We ran r2SCAN+rVV10 on SiSe$_{2}$ in P2$_{1}$/c, No. 14 and found that its single-crystal elastic constant C46 is 2.4 GPa. When Re$_{3}$RbBr$_{10}$ in C2/m, No. 12 is calculated with r2SCAN+rVV10, the single-crystal elastic constant C44 is 10.9 GPa, the single-crystal elastic constant C55 is 6.1 GPa, the single-crystal elastic constant C66 is 7.2 GPa, the single-crystal elastic constant C15 is -4.9 GPa, the single-crystal elastic constant C25 is 5.0 GPa and the single-crystal elastic constant C35 is 1.7 GPa. When Na$_{2}$ZnPO$_{5}$H in P2$_{1}$/c, No. 14 is calculated with r²SCAN, the single-crystal elastic constant C46 is -0.3 GPa. When Zr3C2O in C2/m is calculated with r²SCAN, the single-crystal elastic constant C11 is 421 GPa, the single-crystal elastic constant C12 is 116 GPa, the single-crystal elastic constant C13 is 123 GPa, the single-crystal elastic constant C22 is 429 GPa, the single-crystal elastic constant C23 is 127 GPa and the single-crystal elastic constant C33 is 401 GPa. When beta-GeS$_{2}$ is calculated with r2SCAN+rVV10, the single-crystal elastic constant C44 is 4.8 GPa, the single-crystal elastic constant C55 is 5.0 GPa, the single-crystal elastic constant C66 is 19.6 GPa, the single-crystal elastic constant C15 is -0.2 GPa, the single-crystal elastic constant C25 is 1.3 GPa and the single-crystal elastic constant C35 is -0.1 GPa. When CoZnF$_{4}$ in P2$_{1}$/c, No. 14 is calculated with r2SCAN+U, the single-crystal elastic constant C11 is 155 GPa, the single-crystal elastic constant C12 is 103 GPa, the single-crystal elastic constant C13 is 93.7 GPa, the single-crystal elastic constant C22 is 129 GPa, the single-crystal elastic constant C23 is 99.4 GPa and the single-crystal elastic constant C33 is 185 GPa. When AuAg$_{2}$SiSe$_{4}$ in I$\bar{4}$2m, No. 121 is calculated with r2SCAN+rVV10, the single-crystal elastic constant C11 is 70.9 GPa, the single-crystal elastic constant C12 is 58.6 GPa, the single-crystal elastic constant C13 is 55.4 GPa, the single-crystal elastic constant C33 is 74.4 GPa, the single-crystal elastic constant C44 is 12.8 GPa and the single-crystal elastic constant C66 is 24.9 GPa. When ScKRb$_{2}$F$_{6}$ in P2$_{1}$/c, No. 14 is calculated with r²SCAN, the single-crystal elastic constant C46 is 2.4 GPa. When CoCuTe$_{4}$ in C2/m, No. 12 is calculated with r²SCAN, the single-crystal elastic constant C44 is 22.7 GPa, the single-crystal elastic constant C55 is 30.2 GPa, the single-crystal elastic constant C66 is 27.9 GPa, the single-crystal elastic constant C15 is 1.4 GPa, the single-crystal elastic constant C25 is 1.0 GPa and the single-crystal elastic constant C35 is -11.9 GPa. When PbBi$_{6}$O$_{20}$P$_{4}$ in P$\bar{1}$, No. 2 is calculated with r²SCAN, the single-crystal elastic constant C44 is 49.4 GPa, the single-crystal elastic constant C55 is 40.5 GPa, the single-crystal elastic constant C66 is 28.5 GPa, the single-crystal elastic constant C14 is 0.3 GPa, the single-crystal elastic constant C15 is -21.6 GPa and the single-crystal elastic constant C16 is -5.0 GPa. When Ga$_{4}$Ni$_{3}$Sr$_{3}$ in R3m, No. 160 is calculated with r²SCAN, the single-crystal elastic constant C11 is 110 GPa, the single-crystal elastic constant C12 is 44.0 GPa, the single-crystal elastic constant C13 is 46.5 GPa, the single-crystal elastic constant C33 is 94.4 GPa, the single-crystal elastic constant C44 is 35.6 GPa and the single-crystal elastic constant C14 is 8.0 GPa. When Hf$_{2}$Sb$_{3}$Te in Cm, No. 8 is calculated with r2SCAN+rVV10, the single-crystal elastic constant C44 is 80.6 GPa, the single-crystal elastic constant C55 is 50.8 GPa, the single-crystal elastic constant C66 is 40.8 GPa, the single-crystal elastic constant C15 is 3.8 GPa, the single-crystal elastic constant C25 is 4.1 GPa and the single-crystal elastic constant C35 is -11.6 GPa. When Mg3TiAu4 in Pmmm is calculated with r²SCAN, the single-crystal elastic constant C44 is 56.6 GPa, the single-crystal elastic constant C55 is 62.1 GPa and the single-crystal elastic constant C66 is 54.1 GPa. When C12H22O4Pb in P-1 is calculated with r2SCAN+rVV10, the single-crystal elastic constant C44 is 5.2 GPa, the single-crystal elastic constant C55 is 9.2 GPa, the single-crystal elastic constant C66 is 4.2 GPa, the single-crystal elastic constant C14 is 0.4 GPa, the single-crystal elastic constant C15 is -1.3 GPa and the single-crystal elastic constant C16 is -0.8 GPa. When InCuSrTe$_{3}$ in P2$_{1}$/m, No. 11 is calculated with r2SCAN+rVV10, the single-crystal elastic constant C44 is 20.0 GPa, the single-crystal elastic constant C55 is 22.5 GPa, the single-crystal elastic constant C66 is 28.6 GPa, the single-crystal elastic constant C15 is 2.8 GPa, the single-crystal elastic constant C25 is 1.9 GPa and the single-crystal elastic constant C35 is 2.2 GPa. We ran r²SCAN on TiMo2B2 in P4/mbm and found that its single-crystal elastic constant C11 is 572 GPa, its single-crystal elastic constant C12 is 121 GPa, its single-crystal elastic constant C13 is 147 GPa, its single-crystal elastic constant C33 is 545 GPa, its single-crystal elastic constant C44 is 210 GPa and its single-crystal elastic constant C66 is 179 GPa. When C$_{24}$H$_{28}$B$_{2}$N$_{16}$O$_{2}$Sr in P$\bar{1}$, No. 2 is calculated with r2SCAN+rVV10, the single-crystal elastic constant C11 is 16.1 GPa, the single-crystal elastic constant C12 is 8.1 GPa, the single-crystal elastic constant C13 is 12.4 GPa, the single-crystal elastic constant C22 is 19.4 GPa, the single-crystal elastic constant C23 is 11.5 GPa and the single-crystal elastic constant C33 is 27.0 GPa. We ran r²SCAN on V$_{2}$PdO$_{6}$ in C2/c, No. 15 and found that its single-crystal elastic constant C46 is -11.0 GPa. We ran r2SCAN+rVV10 on Na4SiSe4 in Pnma and found that its single-crystal elastic constant C44 is 14.5 GPa, its single-crystal elastic constant C55 is 14.7 GPa and its single-crystal elastic constant C66 is 15.2 GPa. When AlGaMgTe$_{3}$Se in P1, No. 1 is calculated with r2SCAN+rVV10, the single-crystal elastic constant C24 is 2.9 GPa, the single-crystal elastic constant C25 is 0.5 GPa, the single-crystal elastic constant C26 is 1.6 GPa, the single-crystal elastic constant C34 is 2.6 GPa, the single-crystal elastic constant C35 is -2.8 GPa and the single-crystal elastic constant C36 is 0.1 GPa. We ran r2SCAN+rVV10 on Ag$_{2}$SiTe$_{3}$ in Cmc2$_{1}$, No. 36 and found that its single-crystal elastic constant C11 is 65.2 GPa, its single-crystal elastic constant C12 is 40.0 GPa, its single-crystal elastic constant C13 is 33.6 GPa, its single-crystal elastic constant C22 is 68.5 GPa, its single-crystal elastic constant C23 is 34.3 GPa and its single-crystal elastic constant C33 is 80.5 GPa. We ran r²SCAN on ZnNbTi$_{2}$N in P4/mmm, No. 123 and found that its single-crystal elastic constant C11 is 349 GPa, its single-crystal elastic constant C12 is 123 GPa, its single-crystal elastic constant C13 is 96.2 GPa, its single-crystal elastic constant C33 is 347 GPa, its single-crystal elastic constant C44 is 34.2 GPa and its single-crystal elastic constant C66 is 120 GPa. When C$_{4}$H$_{17}$B$_{11}$ in P2$_{1}$/m, No. 11 is calculated with r2SCAN+rVV10, the single-crystal elastic constant C46 is -2.0 GPa. When perovskite CrInO$_{3}$ is calculated with r2SCAN+U, the single-crystal elastic constant C11 is 410 GPa, the single-crystal elastic constant C12 is 132 GPa, the single-crystal elastic constant C13 is 171 GPa, the single-crystal elastic constant C22 is 299 GPa, the single-crystal elastic constant C23 is 135 GPa and the single-crystal elastic constant C33 is 353 GPa. When Sr3In3Al2 in Cmcm is calculated with r²SCAN, the single-crystal elastic constant C44 is 26.2 GPa, the single-crystal elastic constant C55 is 36.5 GPa and the single-crystal elastic constant C66 is 28.4 GPa. When Al$_{2}$Co$_{2}$La$_{2}$C in C2/m, No. 12 is calculated with r²SCAN, the single-crystal elastic constant C11 is 125 GPa, the single-crystal elastic constant C12 is 33.6 GPa, the single-crystal elastic constant C13 is 33.1 GPa, the single-crystal elastic constant C22 is 153 GPa, the single-crystal elastic constant C23 is 62.4 GPa and the single-crystal elastic constant C33 is 106 GPa. We ran r²SCAN on SrZn(OH)4·H2O in P-1 and found that its single-crystal elastic constant C24 is 7.9 GPa, its single-crystal elastic constant C25 is -0.9 GPa, its single-crystal elastic constant C26 is 7.2 GPa, its single-crystal elastic constant C34 is 4.3 GPa, its single-crystal elastic constant C35 is 0.8 GPa and its single-crystal elastic constant C36 is -5.0 GPa. When Mo$_{5}$VNb$_{6}$ in Immm, No. 71 is calculated with r²SCAN, the single-crystal elastic constant C11 is 294 GPa, the single-crystal elastic constant C12 is 133 GPa, the single-crystal elastic constant C13 is 190 GPa, the single-crystal elastic constant C22 is 364 GPa, the single-crystal elastic constant C23 is 128 GPa and the single-crystal elastic constant C33 is 296 GPa. We ran r²SCAN on CuCrGeS4 in Imma and found that its single-crystal elastic constant C44 is 68.4 GPa, its single-crystal elastic constant C55 is 62.9 GPa and its single-crystal elastic constant C66 is 35.7 GPa. When PdCaSi in P2$_{1}$/c, No. 14 is calculated with r²SCAN, the single-crystal elastic constant C46 is 6.6 GPa. We ran r2SCAN+rVV10 on C3H4BN2Cl3 in P-1 and found that its single-crystal elastic constant C11 is 24.7 GPa, its single-crystal elastic constant C12 is 13.5 GPa, its single-crystal elastic constant C13 is 7.4 GPa, its single-crystal elastic constant C22 is 38.2 GPa, its single-crystal elastic constant C23 is 3.3 GPa and its single-crystal elastic constant C33 is 22.3 GPa. We ran r²SCAN on RhNi$_{3}$Si$_{2}$ in Pmc2$_{1}$, No. 26 and found that its single-crystal elastic constant C44 is 62.5 GPa, its single-crystal elastic constant C55 is 130 GPa and its single-crystal elastic constant C66 is 86.8 GPa.